Calculated properties

compound, space group, case, functional, remark, result
C2Ge3Si3, Pmm2, "-3.6% uniaxial strain along [001], other dimensions held", CHGNet 0.3.0 (machine-learned potential), doubtful: it relaxed to a cell whose proportions differ from the given one's by over 8%, energy difference ΔE with respect to the unstrained lattice 12.59 meV atom⁻¹; uniaxial stress σ (positive in tension) -7.376 GPa
AlAuCuInTe4, I-4, -1.6% biaxial strain in the (110) plane, r2SCAN+rVV10+SOC, -, energy difference ΔE with respect to the unstrained lattice 4.476 meV atom⁻¹; mean in-plane stress (negative in compression) -1.521 GPa
InO6V2, C2/m, +2.25% biaxial strain in the (001) plane, PET-OMat-S (machine-learned potential), -, energy difference ΔE with respect to the unstrained lattice 9.954 meV atom⁻¹; mean in-plane stress (negative in compression) 5.785 GPa
Cd3ZnS3Te, P3m1, -1% uniaxial strain along [11-20], GGA-PBEsol, -, energy difference ΔE with respect to the unstrained lattice 0.327 meV atom⁻¹; uniaxial stress σ (positive in tension) -0.416 GPa
pyrite-type PbO2, Pa-3, +1% uniaxial strain along [111], SevenNet-0 (machine-learned potential), -, energy difference ΔE with respect to the unstrained lattice 0.582 meV atom⁻¹; uniaxial stress σ (positive in tension) 1.383 GPa
Au2CaSn7, I4/mmm, +1.5% uniaxial strain along [001], r²SCAN, doubtful, energy difference ΔE with respect to the unstrained lattice 0.549 meV atom⁻¹
AgAu3Pd20, I4/mmm, +0.8% uniaxial strain along [110], EAM (force field), -, energy difference ΔE with respect to the unstrained lattice 0.217 meV atom⁻¹; uniaxial stress σ (positive in tension) 0.580 GPa
Au2Nb3, I4/mmm, +3% uniaxial strain along [001], PET-OMAD-S (machine-learned potential), -, energy difference ΔE with respect to the unstrained lattice 8.083 meV atom⁻¹; uniaxial stress σ (positive in tension) 4.810 GPa